Formula	System	Functional	Remark	E_a(molecular desorption, 400 °C) in the Arrhenius rate law [eV]	log10 of the first-order rate constant for molecular desorption in s⁻¹ at 250 °C	log10 of the first-order rate constant for molecular desorption in s⁻¹ at 400 °C	log10 of the first-order rate constant for molecular desorption in s⁻¹ at 550 °C
amorphous HfO2 surface with 6.7 F atoms per nm²	MoCl5 adsorbed on a full inhibitor layer of (dimethylamino)trimethylsilane (bound by SiMe3(NMe2) + F* → C2H6N* + SiC3H9F; 2.5 per nm²), 1.19 nm² cell	transition-state theory on rev-vdW-DF2//r²SCAN+rVV10	not checked against measurements; one patch of a glass that a learned potential made; the slab has a lower form; with estimated vibrations	0.64	10.3	11.8	12.6